Calculated properties

Compound; Space group; System; Method; Remark; Result
B2 PdCu; Pm-3m; Cr substituting for Cu, 1 in 16; r²SCAN+rVV10; -; ΔE_sub -0.18 eV
Ta2W3S9Se; R3m; neutral tungsten vacancy (site 3 of 3), relative to the pure elements, supercell of 45 atoms; HSE06 hybrid DFT; doubtful: it includes the strain energy of another functional's geometry; defect formation enthalpy ΔHf 6.08 eV